Computed values

When Sc$_{5}$IrZn$_{4}$ (space group P4/mmm, tetragonal) is calculated with MACE-MPA-0 (machine-learned potential), the E$_{form}$ is -0.52 eV per atom. When Ag substituting for Zn (site 3 of 3) in Cd3Zn3S4Te2 (space group P3m1) (1 in 12) is calculated with HSE06 (remark: doubtful: a missing or small moment may come from starting with too little spin, or none), the net spin magnetic moment per cell is 0.000 μ_B and the maximum spin magnetic moment on a single atom is 0.000 μ_B. When substitutional Si on the Ti site in cubic titanium disulfide (on 1 of 16 sublattice sites) is calculated with PBEsol, the substitution energy is 2.62 eV. We ran PBEsol on TiGa2 (space group I41/amd) and found that its average volume per atom is 15.1 Å³/atom. When the Ca$_{3}$Ga$_{2}$Ge$_{2}$(010) surface (space group Immm, orthorhombic) (11.1-Å-thick slab) is calculated with HSE06 (remark: doubtful: it includes the strain energy of another functional's geometry), the γ$_{surf}$ is 1.00 J/m2. We ran HSE06 on the (10-10) surface of V3Mo3Si2 (space group R32) (9.7 Å film) and found that its WF is 4.13 eV. When BaAg$_{2}$VS$_{4}$ (space group I222, orthorhombic) is calculated with r2SCAN, the density of states within about 0.2 eV of the Fermi energy is 0.284 states/eV per atom, the spin polarization around the Fermi energy is 92.54 % and the maximum spin magnetic moment on a single atom is 1.076 μ_B. When MgBeSe2 (space group I-42d) is calculated with MS1, the m$_{h}$* (harmonic average over directions) is 0.580 m_0. We ran HSE06 on the MoRu$_{2}$Co(11$\bar{2}$0) surface (space group P$\bar{6}$m2, hexagonal) (4.0-Å-thick slab) and found that its calculated band gap is 0.00 eV. We ran r2SCAN on the NbRh(010) surface (space group P2$_{1}$/m, monoclinic) (13.6-Å-thick slab) and found that its γ$_{surf}$ is 2.44 J/m2. When substitutional Sb on the Pb site in MgPbBr$_{4}$ (space group P2/m, monoclinic) (on 1 of 4 sublattice sites) is calculated with DD-r2SCANH (remark: doubtful), the calculated largest gap near E$_{F}$ is 2.379 eV. Experimentally, GaAs (F-43m) has an electron affinity of 4 eV (single crystal, (100) face, photoemission yield spectroscopy). We ran HSEsol on a (100) slab of GaAs (gallium arsenide) (space group P4$_{2}$/mnm, tetragonal) (10.4-Å-thick slab) and found that its CBM depth below vacuum is 3.92 eV.